First-principles data

Calculations on Al-site Mo at the [1-10] symmetric tilt Σ3 (112) grain boundary in CsCl-type RuAl (Al-site substitution, d = 1.4 Å from the GB plane, GB area per solute 0.87 nm²) with DFT-r2SCAN (remark: not checked against measurements; the host has moments that may be an artifact) yield an energy of the segregated solute minus that of the solute on a substitutional site in bulk RuAl of 0.24 eV.